compound & symmetry & case & theory & result & lab value \\
\hline
LaNiSnH2 & P63/mmc & - & r2SCAN+rVV10 & net transport spin polarization along the majority-spin direction 0.0 %; rms group velocity of electrons at the Fermi energy 5.03 10⁵ m/s; lowest intraband plasma frequency over all polarization directions 3.25 eV; resistivity–MFP product 17.9 10⁻¹⁶ Ω m²; best-axis ρλ product 12.4 10⁻¹⁶ Ω m²; ρλ along the worst axis 23.0 10⁻¹⁶ Ω m² & - \\
Sr$_{2}$BeSi$_{2}$O$_{7}$ & P$\bar{4}$2$_{1}$m, no. 113 & - & DFT (r2SCAN) & volume per atom 12.5 Å3/atom & - \\
α-P4S4 & C2/c & - & r2SCAN+rVV10 with independent particles and HSE06's gap, at 589 nm & Δn at 589 nm (for hν < direct E$_{g}$) 0.072; refractive index at 589 nm (for photon energies below the direct gap) 2.62 & - \\
NaRh$_{2}$Si$_{2}$ (sodium rhodium silicide) & I4/mmm, no. 139 & - & phonons alone in PBEsol, at 300 K & electron mean free path λ (300 K) 9.1 nm & - \\
β-InCl & - & gap: G0W0 & the Bethe-Salpeter equation (on r2SCAN's bands) & BSE binding energy of the lowest singlet exciton 0.398 eV; energy spacing from the lowest singlet (S$_{1}$) to the first bright excitonic state 151 meV; first bright exciton's total oscillator strength 0.29 per nm³; oscillator strength of the first bright exciton along its strongest polarization direction 0.9 per nm³; E(S$_{1}$) − E(T$_{1}$) 314.5 meV & - \\
ScCl3 & R-3 & temperature: 600, doping: 21 & a relaxation time of 10 fs in r2SCAN with spin-orbit coupling & power factor S²σ at optimal electron doping at 600 K for a relaxation time of 10 fs 24.4 μW/(cm K²); p-type PF_max (600 K, τ = 10 fs) 18.6 μW/(cm K²) & - \\
Sr$_{8}$Al$_{12}$O$_{21}$Te$_{2}$ & P1, no. 1 & - & r2SCAN with independent particles and HSE06's gap & electronic contribution to the relative permittivity at the independent-particle level 3.48; polarization anisotropy of the absorption onset 1.10 eV; maximum theoretical power conversion efficiency (PCE) of a solar absorber layer 500 nm thick 15.9 %; optical absorption coefficient α at 589 nm 0.00 per μm & - \\
tetragonal PtO & - & - & hybrid DFT (HSE06) & heat of formation -0.36 eV/atom & formation enthalpy -71.2 kJ/mol (298 K) \\